monoclinic SnNiCu$_2$O$_4$ in #10, parallel (FM) spin order by AM05+U → maximum local spin moment 1.765 μ_B